DFT results

Task: estimate the HISS result for near-interfacial O_i defect in an a-HfO2/a-In2O3 stack (3.4 Å deep in the a-HfO2 layer measured from interface 2, with bonds to 3 Hf and 1 O when charged 0, and to 3 Hf when charged -2) (remark: one site in one model; one charge is only metastable; the same calculation in HSE06 missed its lab check).
Answer: transition level above valence band of amorphous In2O3 (0/-1) 3.18 eV